DFT results

rev-vdW-DF2 predicts that the surface reaction CH$_3$O_ads → HCHO_ads + H_ads on single-crystal Ru(10-15) has a breaking C-H bond distance at the TS of 1.50 Å, a magnitude of the imaginary frequency at the transition state in the rigid-slab approximation of 845 cm^-1, a Q$_{ads}$^TS (Bader, net) of -0.48 e and a ZPE correction to the forward barrier of -0.19 eV.